{"compound": "zirconium(III) nitride", "space_group": "Fm-3m", "system": "P diffusing interstitially, host N pushed off its site and replaced by P in the relaxed initial state", "method": "RPBE on rescaled r2SCAN geometries", "remark": "not checked against measurements; the small cell strains the saddle, raising its energy", "E_m (3D diffusion, without ZPE) [eV]": 2.68, "ZPE-corrected 3D migration barrier (ZPE from r2SCAN) [eV]": 2.65}